Computed values

| crystal | symmetry | system | theory | remark | result |
|---|---|---|---|---|---|
| theta-Al2O3 | - | pair made of aluminum-site silicon and aluminum-site gallium, charge 0, spin 1/2, on the Al site with 4 O at a mean 1.77 Å and the Al site with 4 O at a mean 1.77 Å, about C1 symmetry, nucleus: O with 1 Si at 1.68 Å and 2 Al at 1.90 to 1.95 Å, 1.68 Å from the atom with the most spin | PBEsol on HSE06 geometries | this charge is never the stable one | isotropic part of the ¹⁷O hyperfine tensor -88.9 MHz; electron–nuclear dipolar coupling constant T for ¹⁷O (A∥ = A_iso + 2T) -6.24 MHz; Voronoi atomic spin population ρ 0.056 electrons |
| gas-phase reaction ScBr2Cl + HCl → ScBrCl2 + HBr | - | - | CCSD(T)//ωB97X-D3(BJ) | the same calculation in ωB97M-V missed its lab check on transition metals' reaction enthalpies | Δ_rH(298 K) 2.6 kJ mol⁻¹ |
| bare Si(111), with adatoms and rest atoms (2×2) | - | C atom (in CH3; bonded to 3 H, and to Si of the surface) of reacted AlMe2Cl (split into CH3AlCl (on Si) and CH3 (on Si)), coverage 0.65 per nm² | r2SCAN on r2SCAN+rVV10 geometries | the real surface's full reconstruction is left out; other products may be lower | C Bader charge (ground state) -0.72 e; Bader charge on core-ionised C, counting the hole's positive charge -1.40 e; gain in QTAIM electron population of the adsorbate due to the core hole (exaggerates the charge transfer) 0.28 |
| In-Ga-O in the amorphous phase (In:Ga at. ratio 1:2) | - | O atom (neighbours Ga at 1.84 Å (which has 4 O), Ga at 1.90 Å (4 O), In at 2.11 Å (5 O); 2.45 Å from the defect) at an O vacancy (charge +2; the missing O was bonded to 2 In and 2 Ga; nearest metals Ga at 2.3 Å, In at 2.4 Å, Ga at 2.4 Å, In at 2.4 Å and Ga at 3.3 Å), spectral broadening 1 eV, measured ZnO peak used as the energy calibration standard | r2SCAN with a full core hole | not checked against measurements; a learned potential made the glass | cross section at the 1st of 4 maxima in the O K-edge NEXAFS spectrum 0.84 Mb; σ_peak (O K-edge, 2nd of 4 peaks) 0.82 Mb; O K-edge absorption cross section at the 3rd of 4 peaks 0.91 Mb; absolute height of the 4th of 4 oxygen K-edge XAS peaks 0.27 Mb |
| wurtzite AlN | - | pair made of hydrogen at an interstitial site and aluminum-site zinc, charge +1, spin 1/2, about Cs symmetry, nucleus: N with 3 Al at 1.86 to 1.90 Å and 1 Zn at 1.89 Å, 3.35 Å from the atom with the most spin, mean of 2 alike | HSE06 | - | smallest-magnitude principal value of the ¹⁴N hyperfine tensor -3.16 MHz; principal component of A(¹⁴N) with the second-largest magnitude -3.19 MHz; ¹⁴N HFC tensor principal value of greatest magnitude 14.4 MHz; core spin-polarisation contribution to the ¹⁴N Fermi contact term -5.86 MHz |
| In-Zn-O in the amorphous phase (In:Zn at. ratio 1:3) | - | In atom (with a share of the trapped electrons; neighbours O at 2.20, 2.28, 2.29, 2.30 and 2.47 Å; nearest metal Zn at 2.68 Å; 2.16 Å from the defect) at an O vacancy holding one H (charge -1; as H on metal; the missing O was bonded to 1 In and 3 Zn; nearest metals Zn at 1.9 Å, Zn at 2.0 Å, Zn at 2.1 Å, In at 2.2 Å and Zn at 3.1 Å) | LAK ΔSCF on r2SCAN geometries | not checked against measurements; a learned potential made the glass; it may ionize in a larger cell; metals trap two of the electrons, and in HSE06 such forms are almost never as stable as charge +1; without the cell's charged background, about 0.2 eV higher per unit of positive charge | ΔE_B(In 3d) with respect to the pristine-film In average -0.66 eV |
| uncovered (0001) face of cobalt | - | band of the C-H stretch of CH bonded to two C (2 modes per cell) at the reacting site after the step aniline → NHPh* + H* (aniline dissociates at a bond to H), 0.8 nm² per periodic cell | rev-vdW-DF2 | the product may have lower forms | mean bond distance of the stretching bonds 1.101 Å |
| Ir_Si in Ti5Si3(0001) (Si/Ti-terminated, site depth 2.6 Å) | - | - | RPBE on rescaled rev-vdW-DF2 geometries | the same calculation in rev-vdW-DF2 missed its lab check on pure metals; not fully relaxed; reference state: run without spin, though it may be magnetic | E_segr from a like site at 5.1 Å depth to this site (negative if exothermic) -0.37 eV |
| GeAsSe | Pnna | Bi on Se's site | HSE06 | not checked against measurements | highest stable defect charge state 1 e; lowest thermodynamically stable charge state -1 e |
| bulk GaAs (F-43m) in which Hg substitutes for 6.25% of the Ga (N_Hg = 1.4×10²¹ cm⁻³) | - | neutral dopants arranged periodically, fixed undoped r2SCAN cell, without spin-orbit interaction | HSE06 on r2SCAN geometries | not checked against measurements | ε_v − ε_F for the undoped host with a jellium background at matched hole concentration 0.358 eV |
| free-standing (-111) slab of monoclinic (P21/c) Hf0.5Zr0.5O2 with 6 cation layers | - | Hf/Zr alternating planes, non-passivated, 1 Ca_Hf and 1 V_O in each 44 Å² cell, dopants placed in the second cation layer | r2SCAN on r2SCAN+rVV10 geometries | not checked against measurements; includes a move of the O vacancy to the surface | energy of solution per Ca ion, rock-salt CaO taken up, monoclinic HfO2 given off 0.564 eV per Ca; change in the vacuum level difference across the slab relative to the undoped slab (surface closer to the dopants minus surface farther away) -0.72 eV |
| wurtzite GaN | - | fluorine at an interstitial site, defects of charge +1 at 1 × 10²⁰ cm⁻³, no scattering by free electrons or holes | r2SCAN + T-matrix and Boltzmann transport | this method missed its lab check on dopants that give free carriers; the defect's scattering is probably a little low; rough, as an atom is too loosely held to be harmonic; its structure depends on the supercell's size | average defect scattering rate of 1 THz phonons from the force-constant difference alone 0.20 ns⁻¹; average defect scattering rate of 1.5 THz phonons from the force-constant difference alone 1.6 ns⁻¹; average defect scattering rate of 2 THz phonons from the force-constant difference alone 12 ns⁻¹; average defect scattering rate of 3 THz phonons from the force-constant difference alone 74 ns⁻¹; average defect scattering rate of 4 THz phonons from the force-constant difference alone 63 ns⁻¹; average defect scattering rate of 6 THz phonons from the force-constant difference alone 52 ns⁻¹ |
| the reaction Co(acac)3* + H* → Co(acac)2* + Hacac* on Co/Si-terminated CoSi(100) precovered with 10.2 H per nm² | - | 1.56 nm² cell, Hacac: acetylacetone (enol), acac: acetylacetonate | r2SCAN+rVV10//rev-vdW-DF2 | the same calculation in rev-vdW-DF2 missed its lab check on clean surfaces' barriers; the energy of spin polarization is rev-vdW-DF2's; the barrier may be too low, as DFT didn't follow the whole path; DFT didn't follow the whole path; the slab's lower magnetic state isn't used | activation energy E_a (reference: reactants adsorbed separately) 0.89 eV |
| bond scission of adsorbed CHCN that gives CH* and CN* on the Al-terminated (100) surface of NiAl | - | - | harmonic transition-state theory on RPBE//rev-vdW-DF2 | - | log10(k_f/s⁻¹) at 200 °C -5.0; log10(k_f/s⁻¹) at 300 °C -1.8; log10(k_f/s⁻¹) at 400 °C 0.4; log10 of the backward rate constant in site⁻¹ s⁻¹ at 300 °C and unit coverages 0.3 |
| zircon-type HfSiO4 | - | hafnium-site nickel, μ_tot(q = 0) = 2 μB, μ_tot(q = -1) = 3 μB | r2SCAN | one charge would lose its carrier to a band; such values missed their lab check | lattice relaxation energy in charge state -1, starting from the relaxed structure of charge state 0 5.17 eV |
| Si3 W5 | I4/mcm | W5Si3-type phase, stretched in the [001] direction under uniaxial stress conditions | r2SCAN | past the first instability in r2SCAN | transverse strain ε_[100] under an applied tensile strain of 37.5% -6.1 %; transverse strain ε_[100] under an applied tensile strain of 40% -6.3 %; transverse strain ε_[100] under an applied tensile strain of 42.5% -6.6 %; transverse strain ε_[100] under an applied tensile strain of 45% -6.9 % |
| Ga-Zn-O in the amorphous phase (Ga:Zn at. ratio 2:1) | - | O atom (bonded to 2 Ga and 1 Zn; 2.82 Å from the defect) at an O vacancy holding one H (charge +1; as H on metal; the missing O was bonded to 3 Ga; nearest metals Ga at 1.6 Å, Ga at 2.7 Å, Ga at 3.2 Å, Ga at 3.4 Å and Zn at 3.4 Å) | r2SCAN | such values missed their lab check; a learned potential made the glass | ¹⁷O quadrupolar coupling constant C_Q 4.95 MHz; EFG asymmetry parameter η 0.76 |
| a C dangling bond (backed by three Si) near the interface of SiO2 on the polar faces of 4H-SiC | - | 0.8 Å into the 4H-SiC from interface 2, the C face, (000-1), of 4H-SiC against SiO2, total charge 0, reaction: C-H + NH3 → C-NH2 + H2 | HSE06 | one path at one site in one model; an end point may not be fully relaxed; not checked against measurements | energy of the initial state with respect to a lone neutral passivated site and a free NH3 molecule 0.42 eV; energy at the top of the reaction barrier, taking the isolated uncharged passivated site plus NH3 in vacuum as zero 5.31 eV; energy of the final configuration relative to an isolated uncharged passivated centre and one NH3 molecule in vacuum 2.11 eV |
| CHC(a) → CH(a) + C(a) on Ir(111) precovered with 5.8 × 10¹⁴ N atoms/cm² | - | slab cell with a surface area of 1.03 nm² | harmonic transition-state theory on RPBE//rev-vdW-DF2 | the layer rearranges into a higher form than its reference, and a lower one may exist | log10(k_f/s⁻¹) at 200 °C -1.5; log10(k_f/s⁻¹) at 300 °C 1.0; log10(k_f/s⁻¹) at 400 °C 2.7 |
| cuprite (Cu2O) | - | pair made of hydrogen at an interstitial site and an oxygen vacancy, -1 charge state, C_2v configuration | r2SCAN | - | average H–Cu bond length (2 bonds of the defect H, 72-site supercell, single k-point) 1.691 Å; total spin magnetic moment 0 μB |
| α-cristobalite SiO2(101) with 4.9 single silanols per nm² | - | reaction O-Sb(OEt)2* → O-Sb(OH)(OEt)* + CH2=CH2 (alkene elimination; following O-H* + Sb(OEt)3 → O-Sb(OEt)2* + EtOH; the grafted Sb is bonded to one O of the surface), 1.63 nm² cell | transition-state theory on rev-vdW-DF2//r2SCAN+rVV10 | not checked against measurements | log k (base 10, s⁻¹), 100 °C -12.2; log k (base 10, s⁻¹), 200 °C -6.9; log k (base 10, s⁻¹), 300 °C -3.4; log k (base 10, s⁻¹), 400 °C -0.9 |
| initially clean (100) surface of VN after 3.0 N per nm² have each been replaced by 3 Cl | - | reaction N(surface) + 3 HCl(g) → 3 Cl(surface) + NH3(g), 0.67 nm² slab cell | rev-vdW-DF2//r2SCAN+rVV10 | not checked against measurements; a rebuilt layer, which a real surface needn't reach; its electronic state is in doubt | coverage-averaged reaction energy, 0 → this coverage -2.32 eV; mean reaction energy between 1.5 nm⁻² and this coverage -2.34 eV |
| amorphous-phase Zn2SiO4 | - | reaction Zn-O + H2 → Zn-H + H-O of one molecule with one Zn-O bond, d(Zn–O) = 1.94 Å, chosen as typical, attacked ZnO_4 site, leaving O coordinated by 1 Si and 2 Zn (101°, 134° to the bond), molecule beside the bond, unreacted | r2SCAN+rVV10 | a learned potential made the glass | Zn–O distance for the scissile bond (attacked to departing atom) 1.94 Å; d(Zn–H) between the attacked atom and the attacking atom from the molecule 2.70 Å; distance between the molecule's attacking and transferred hydrogen atoms 0.74 Å; d(O_leaving–H_transferred) 2.34 Å |
| C | Fd-3m | Mg on C's site next to Sn on C's site, charge +1, spin 1/2, about Cs symmetry | DD-PBE0 on HSE06 geometries | - | spin population summed over all C atoms 0.97 electrons; spin population summed over all Mg atoms 0.02 electrons; spin population summed over all Sn atoms 0.01 electrons |